At the r2SCAN+rVV10 level, P21/m Ta2Se3(10-1) on P63mc AlN(11-20) (remark: this method failed a lab check: work of separation) shows a work of separation of 0.42 J/m².

At the r2SCAN+rVV10 level, NiGe(101) on a NiTe₂(0001) substrate shows a work of separation of 1.53 J/m², a shortest distance across of 2.51 Å and a contact potential of 0.04 eV.

According to r2SCAN+rVV10, Mg(0001) on an AlB2-type YSi₂(101̄1) substrate has a work of separation of 1.33 J/m², a shortest distance across of 2.68 Å and a contact potential of -0.31 eV.

According to r2SCAN+rVV10, PtGeSe(010) on an orthorhombic SrZrO₃(010) substrate has a work of separation of 0.59 J/m², a shortest distance across of 2.98 Å and an interface dipole of -0.24 eV.

According to r2SCAN+rVV10, Pd₁₆S₇(110) on a ZrSe₃(001) substrate (remark: this method failed a lab check: work of separation) has a work of separation of 1.21 J/m².

At the r2SCAN+rVV10 level, Pt(001) on Sr-ended SrHfO3(010) (orthorhombic perovskite structure) (remark: this method failed a lab check: a work of adhesion's change between two substrates) shows a work of separation of 1.51 J/m², a work of adhesion (at most twice the metal's surface energy) of 1.51 J/m² and a contact angle of 113 degrees.

According to r2SCAN+rVV10, Sc₂O₃(100) on a Ca₂ZnN₂(001) substrate has a work of separation of 1.94 J/m², a shortest distance across of 1.97 Å and an interface dipole of 0.53 eV.

At the r2SCAN+rVV10 level, Pd(110) on a ScAuSn(110) substrate (remark: this method failed a lab check: work of separation) shows a work of separation of 3.87 J/m².